DFT results

formula; system; method; remark; result
amorphous SiO2 surface with an OH density of 4.1 nm⁻²; "reaction O-H* + Ru(tmm)(CO)3 → O-Ru(CO)3(tmm·H)* (Ru(tmm)(CO)3 = tricarbonyl(trimethylenemethane)ruthenium) at a full inhibitor layer of methanesulfonic acid (bound by MeSO3H + OH* → CH3SO3* + H2O; 3.4 per nm²), less one molecule per cell,, surface cell area 1.45 nm², p = 10 Pa"; transition-state theory on r²SCAN+rVV10; "not checked against measurements; from a constrained structure, not a true saddle; one patch of a glass that a learned potential made; the slab has a lower form; with estimated vibrations"; "Arrhenius activation energy of the reaction from the adsorbed state at 250 °C 1.33 eV; log10 of the frequency factor for reaction of the adsorbed molecule in s⁻¹ at 250 °C 11.9; lg(k/s⁻¹) for the reaction starting from the adsorbed state, 250 °C -0.8; base-10 logarithm of the reverse rate coefficient in s⁻¹ at 250 °C 6.7; log₁₀ of the forward reaction rate per surface site (s⁻¹) at 250 °C, back reaction ignored -7.3"
a-Si3N4 with 4.3 NH2/nm² and 4.3 NH/nm²; "reaction N-H* + MoCp2H2 → N-MoH2(C5H5)* + CpH (MoCp2H2 = bis(cyclopentadienyl)dihydridomolybdenum) at a full inhibitor layer of acetylacetone (enol) (bound by Hacac + NH2* → C5H7O2* + NH3; 3.4 per nm²), less one molecule per cell,, surface cell area 1.16 nm², p = 10 Pa"; transition-state theory on r²SCAN+rVV10; "not checked against measurements; a spectator ligand has slipped on or left its metal; its edge-sharing tetrahedra may be unusually reactive; one patch of a glass that a learned potential made; the slab has a lower form; with estimated vibrations"; "Arrhenius activation energy of the reaction from the adsorbed state at 250 °C 3.24 eV; log10 of the frequency factor for reaction of the adsorbed molecule in s⁻¹ at 250 °C 11.5; lg(k/s⁻¹) for the reaction starting from the adsorbed state, 250 °C -19.7; base-10 logarithm of the reverse rate coefficient in s⁻¹ at 250 °C 12.2; log10 of the reaction probability at 250 °C -30.6"